Calculated properties

When the cleavage of the Si–O bond by aqueous HF2⁻ in the SiF3-OSiH3 cluster model of SiO2 (2 extra explicit H2O, [etchant] = 1 M, associative pathway) is calculated with DLPNO-CCSD(T)/CBS//B3LYP-D4 plus ωB97M-V/SMD solvation (remark: this method missed its lab check; rough, as its top isn't a saddle), the activation free energy at 25 °C (largest rise from the reactants or any earlier minimum) is 29.2 kJ/mol and the decadic logarithm of the Eyring–Polanyi rate per bond in s⁻¹ at 25 °C with etchant at 1 mol dm⁻³ is 7.7.

When an O atom (bonded to 2 In and 1 Ga; 2.86 Å from the defect) at an O vacancy (charge +2; the missing O was bonded to 3 In; nearest metals In at 2.3 Å, In at 2.4 Å, In at 2.8 Å, In at 3.6 Å and In at 3.6 Å) in amorphous 4:1:1 indium-gallium-zinc oxide is calculated with HSE06 on r²SCAN geometries (remark: such values missed their lab check; a learned potential made the glass; includes a lasting rearrangement of the glass), the C_Q (e²qQ/h) of ¹⁷O is 6.11 MHz.

When the band of the bend of OH bonded to Si (mixed with the Si-O stretch of OH bonded to Si; one mode per cell) at the reacting site after the step O-HfBr3* + H2S → O-HfBr2(SH)* + HBr (earlier: HfBr4 binds at O-H and loses Br as HBr) on alpha-cristobalite SiO2 (101) surface carrying 4.9 × 10¹⁴ single silanols/cm² (A_cell = 1.6 nm²) is calculated with DFT-PBEsol (remark: such values missed their lab check in r2SCAN+rVV10; the product may have lower forms), the harmonic frequency is 1013 cm-1.

When the sulfur–nitrogen complex (S_Si–N_Si) in c-silicon (charge 0, spin 1/2, about C3v symmetry, nucleus: Si with 1 S at 2.31 Å and 3 Si at 2.33 to 2.35 Å, with the most spin, mean of 3 alike) is calculated with DFT-HSE06 (remark: the cell is far too small for this state; sensitive to the k-mesh; the isotropic part lacks core polarization), the ²⁹Si principal hyperfine coupling constant (smallest in magnitude) is -10.9 MHz, the ²⁹Si A-tensor principal component of second-largest magnitude is -10.9 MHz and the largest-magnitude principal value of the ²⁹Si hyperfine tensor is -28.6 MHz.

We ran harmonic transition-state theory on optB88-vdW//rev-vdW-DF2 on the reaction Rh(acac)(cod)* → Rh(CH3C(O)CHC(CH2)O)(cod)* + H* on Rh(211) precovered with 7.9 O per nm² (1.78 nm² cell, acac: acetylacetonate, cod: 1,5-cyclooctadiene) (remark: the same calculation in rev-vdW-DF2 missed its lab check on clean surfaces' barriers; the surface itself rearranges; may be too fast, as any rise to the separated fragments isn't counted) and found that its log10 of the rate constant of the forward reaction in s⁻¹ at 200 °C is -1.5, its log10 of the rate constant of the forward reaction in s⁻¹ at 300 °C is 1.0 and its log10 of the rate constant of the forward reaction in s⁻¹ at 400 °C is 2.8.

When the recoil ejection of SiO from the surface of initially bare β-Si3N4(10-10), then modified (2 N replaced by 3 O: 3.0 per nm²) (kick along the outward normal to the group SiO as a whole with ligands that it shared with its neighbours, which has 2 Si-N, 1 Si-O and 1 O-Si bonds to the surface and whose Si lies 0.88 Å below the highest atom, 1.32 nm² cell at 0 K) is calculated with r²SCAN molecular dynamics (remark: not checked against measurements; it passes close to another atom; the threshold for a recoil of one of its atoms alone could be quite different), the threshold recoil energy at which the Si leaves as SiO2 is 13.5 eV.

When the nitrogen–hafnium complex (N_O–Hf_Ga) in monoclinic gallium(III) oxide (charge state 0, O site with 4 Ga neighbours at 1.87–2.07 Å and Ga site with 6 O neighbours at 1.94–2.07 Å) is calculated with DFT-r2SCAN (remark: such values missed their lab check, which had only other elements), the Ga 2p binding energy shift relative to defect-free bulk in the initial-state approximation (single atom 2.3 Å from the defect centre) is -0.16 eV, the Ga 2p binding energy shift relative to defect-free bulk in the initial-state approximation (single atom 2.4 Å from the defect centre) is -0.18 eV and the Ga 2p binding energy shift relative to defect-free bulk in the initial-state approximation (single atom 2.6 Å from the defect centre) is -0.39 eV.

We ran PBEsol ΔSCF on r²SCAN+rVV10 geometries on a C atom (in C2H6Ga; bonded to 3 H and Ga; one of 2 alike) of reacted GaMe3 (split into C2H6Ga (on O) and CH3 (on Al)) on clean amorphous Al2O3 surface (coverage 0.90 × 10¹⁴ cm⁻²) (remark: not checked against measurements; one small patch, and a learned potential made the glass; other products may be lower) and found that its shift in carbon 1s binding energy from that of carbon bonded to 3 H and Ga in trimethylgallium vapour is -0.41 eV.